Calculated properties

Calculations on CH2NCH2 surface species on an WSi2(112) slab (tetragonal, Si-terminated) with rev-vdW-DF2 (remark: this method missed its lab check) yield a formation energy (against CH4(g), NH3(g) and H2(g)) of 1.42 eV. With PBEsol + defect scattering theory, we obtain for a carbon dopant on a silicon site in Ta2Si (#140) (remark: not checked against measurements; spin-orbit coupling would change it) a residual resistivity in the dilute limit (averaged over directions) of 13.8 μΩ cm per at.%. With DFT (r2SCAN), we obtain for a pair made of a carbon dopant on an aluminum site and a vacancy on the aluminum sublattice in alpha-Al2O3 (defect charge of -2) a Bader charge of Al (one atom 1.6 Å from the defect's centre) of 2.51 e, a Bader charge of O (mean over 3 atoms 1.8 Å from the defect's centre) of -1.67 e, a Bader charge of O (mean over 3 atoms 2.1 Å from the defect's centre) of -1.38 e, a Bader charge of O (mean over 3 atoms 3.0 Å from the defect's centre) of -1.67 e, a Bader charge of O (mean over 3 atoms 4.3 Å from the defect's centre) of -1.64 e and a Bader charge of O (mean over 3 atoms 5.1 Å from the defect's centre) of -1.64 e. Calculations on W_Ti in Ti5Si3(0001) (Si/Ti-terminated, site depth 0.2 Å) with r2SCAN+rVV10 on rescaled rev-vdW-DF2 geometries (remark: the same calculation in rev-vdW-DF2 missed its lab check on pure metals; the slab may have a lower magnetic state) yield a substitution energy (W taken from solid W, Ti returned to solid Ti) of 1.07 eV and a segregation energy (from the like site 5.1 Å deep, negative if this site is favored) of -0.05 eV.